Simulation summary

r²SCAN+U run on triclinic MgMnNiO₁₂Ti₄Zn in P1 finished: electron effective mass in a direction tilted 11 degrees from the a axis = 7.2 m_0, effective mass of electrons at an angle of 13° to the crystallographic c axis = 13 m_0, m_e* at 7° from the (010) plane normal = 33 m_0
r2SCAN run on tetragonal CLa₂RuZn in P4/mmm finished: magnitude of the Ru quadrupole coupling constant = 307 MHz, max. NQR freq. (Ru) = 92.2 MHz, zinc electric field gradient (V_zz) = -2.27 ×10²¹ V/m², electric field gradient asymmetry η at the zinc nucleus = 0.00, magnitude of the Zn quadrupole coupling constant = 6.70 MHz, max. NQR freq. (Zn) = 2.01 MHz
r2SCAN run on HfNi2Zn3 in P6/mmm (remark: metallic, and in good metals electrons carry most of the heat) finished: ratio of bulk to shear moduli (K/G) = 2.15, longitudinal elastic wave velocity (v_l) = 5.02 km s⁻¹, v_t = 2.69 km s⁻¹, mean sound speed = 3.00 km s⁻¹, θ_D = 373 K, minimum lattice thermal conductivity κ_min = 1.0 W m-1 K-1
r²SCAN+U run on orthorhombic AlF₆TlV in Imma finished: electron density-of-states effective mass = 4.0 m_0, electron effective density of states (Nc) at 300 K = 2e+20 cm⁻³, energy of the next same-spin conduction band above the lowest conduction band = 0.23 eV, valence band DOS mass = 39 m_0, effective valence band density of states (300 K) = 6.1e+21 cm⁻³, E(VB) − E(VB−1) in the spin channel of the valence-band maximum = 0.03 eV
r2SCAN run on triclinic Co₃La₈Pt in P1 (remark: metallic, and in good metals electrons carry most of the heat) finished: ratio of bulk to shear moduli (K/G) = 2.76, longitudinal elastic wave velocity (v_l) = 2.63 km s⁻¹, v_t = 1.30 km s⁻¹, mean sound speed = 1.46 km s⁻¹, θ_D = 142 K, minimum lattice thermal conductivity κ_min = 0.31 W m-1 K-1
r²SCAN+rVV10 shifted to the HSE06 gap run on C10H22PPt in P-1 finished: principal refractive index at 589 nm (35° from a) = 1.74, refractive index at 589 nm in a direction 54° from the b axis = 1.89, refractive index at 589 nm nearly normal to the ab plane = 1.89
r2SCAN run on monoclinic AlGd₂Ge₂ in C2/c finished: electron occupation of the 5d subshell per gadolinium atom = 2.2, normalized first moment of the occupied Gd 5d projected density of states about E_F = -2.32 eV, electron occupation of the 4f subshell per gadolinium atom = 7.0, normalized first moment of the occupied Gd 4f projected density of states about E_F = -5.39 eV, electron occupation of the 3p subshell per aluminum atom = 2.0, normalized first moment of the occupied Al 3p projected density of states about E_F = -3.72 eV
r²SCAN+U+rVV10 run on tetragonal BaBr₄Mn in I4₁/amd finished: magnitude of the Mn quadrupole coupling constant = 16.6 MHz, max. NQR freq. (Mn) = 4.99 MHz, bromine electric field gradient (V_zz) = 14.4 ×10²¹ V/m², electric field gradient asymmetry η at the bromine nucleus = 0.55, magnitude of the Br quadrupole coupling constant = 108 MHz, max. NQR freq. (Br) = 56.5 MHz
r²SCAN+rVV10 run on monoclinic Fr₂Hg₃Po₂ in C2/m finished: solar absorptivity of the opaque material = 68 %, visible light transmittance of a 10 nm film = 48 %, spectral width of the hyperbolic regime = 0.00 eV, mean interband ε″ (800–2500 nm) = 4.8
r2SCAN run on hexagonal C₂GaSc₄Si in P6̄m2 finished: Sc 3d projected DOS at the Fermi level (states/eV per Sc atom) = 0.23, Ga 4s projected DOS at the Fermi level (states/eV per Ga atom) = 0.053, Ga 4p projected DOS at the Fermi level (states/eV per Ga atom) = 0.75, Si 3p projected DOS at the Fermi level (states/eV per Si atom) = 0.30, C 2p projected DOS at the Fermi level (states/eV per C atom) = 0.032
r2SCAN run on cubic AuInPdTi in F4̄3m finished: Ti 3d projected DOS at the Fermi level (states/eV per Ti atom) = 1.41, Pd 4d projected DOS at the Fermi level (states/eV per Pd atom) = 0.23, Au 5d projected DOS at the Fermi level (states/eV per Au atom) = 0.13, In 5s projected DOS at the Fermi level (states/eV per In atom) = 0.022, In 5p projected DOS at the Fermi level (states/eV per In atom) = 0.29
r2SCAN run on BaRu2Sn2B in P4/mmm finished: N(E_F) = 0.33 per eV per atom